DFT results

Within HSE, the (0001) surface of Fe3Pt [R-3m] (5.2 Å film) is found to have a calculated VBM–CBM gap of 0.00 eV.